DFT results

Crystal  Space group  Case  Functional  Lattice thermal conductivity (κ_xx + κ_yy + κ_zz)/3 at 300 K [W m⁻¹ K⁻¹]  κ_lat ⊥ c at 300 K [W m⁻¹ K⁻¹]  Lattice thermal conductivity κ_L along c at 300 K [W m⁻¹ K⁻¹]  Direction-averaged lattice contribution to the thermal conductivity at 300 K with every element isotopically pure [W m⁻¹ K⁻¹]
trigonal Mg₂SeS  P3m1, no. 156  superlattice, 4/4 stacking  r²SCAN  14.09  17.87  6.522  15.07